Simulation summary

SnSi2Ge3 (Imm2) / GLLB-SC / mean electron mass: 0.26 electron masses
indium fluoride (InF3) (Pm-3m, cubic) / BLYP / mean electron mass: 0.38 electron masses
YIn2AlO6 (R3, rhombohedral), under uniaxial strain of +1.6% in the [0001] direction, other dimensions fixed / DFT-r2SCAN / mean electron mass: 0.32 electron masses
CuAu-ordered GaAlAs2 / DFT-PBE / mean electron mass: 0.06 electron masses
TaNb2VO10 (Pm) / DFT-PBE (remark: doubtful) / mean electron mass: 2.68 electron masses
cubic perovskite barium titanate, biaxial ε_∥ = -1.2%, (001) plane / DFT-PBE / mean electron mass: 0.60 electron masses [experimental value: unstrained BaTiO3 (phase not stated): electron mass 10 m_e (smallest effective mass, slightly oxygen-deficient)]
LiLu4AlSe8 (F-43m, cubic), biaxial ε_∥ = +2.4%, (110) plane / DFT-PBE / mean electron mass: 0.25 electron masses
Ga5AlAs6 (P3m1), +1.6% uniaxial strain along [1-100] / DFT-PBE (remark: doubtful: the gap is so narrow that the bands may be inverted) / mean electron mass: 0.02 electron masses
cubic cesium cadmium chloride (Pm-3m, cubic) / optB88-vdW / mean electron mass: 0.24 electron masses
Hf3Ge2SiN8 (Pm) / DFT-r2SCAN / mean electron mass: 0.42 electron masses
NaAgSe (I4/mmm) / LAK (remark: doubtful: the cell isn't fully relaxed) / mean electron mass: 0.37 electron masses
BaSnHf2O6 (P4/mmm, tetragonal) / DFT-PBEsol (remark: doubtful) / mean electron mass: 0.83 electron masses
Zn4SeTe3 (R3m) / TPSS / mean electron mass: 0.12 electron masses
Cs2SnBrClI4 (I4mm) / DFT-PBE / mean electron mass: 0.38 electron masses
ilmenite-type zinc metagermanate (R-3, rhombohedral), under uniaxial strain of +2% in the [1-100] direction, other dimensions fixed / DFT-PBE / mean electron mass: 0.20 electron masses
lithium orthosilicate (Li4SiO4) (Cmcm, orthorhombic) / DFT-PBE / mean electron mass: 0.62 electron masses